Simulation summary

low-density a-InGaZnO₄ (ρ = 5.24 g/cm³), 11 O atoms (those within 4 Å of the defect) at an O vacancy (charge +2; the missing O was bonded to 1 In, 1 Ga and 1 Zn; nearest metals In at 2.5 Å, Zn at 2.7 Å, Ga at 2.8 Å, Zn at 3.0 Å and In at 3.1 Å) by r2SCAN (remark: not checked against measurements; a learned potential made the glass; without the cell's charged background, about 0.2 eV higher per unit of positive charge) -> average initial-state O 1s BE shift vs. the same atoms in the defect-free cell 0.18 eV
amorphous HfO2 on amorphous InGaZnO4, model's 2 O atoms bonded to three In and one Ga in the amorphous InGaZnO4 in a stack by PBEsol on HSE06 geometries (remark: atoms' shifts narrowly missed their lab check; one small model of the interface) -> ⟨ΔEB⟩ of O 1s (initial state, zero at the mean line inside the amorphous InGaZnO₄) -0.19 eV, min. initial-state O 1s CLS (vs. a-InGaZnO₄ interior average) -0.30 eV, max. initial-state O 1s BE shift (vs. mean BE inside the a-InGaZnO₄) -0.08 eV